Simulation summary

According to HSE06, tetragonal Y2Cu2In (P4/mbm) (uniaxial strain ε = +2.4% along [110]) has a calculated band-gap energy of 0.00 eV.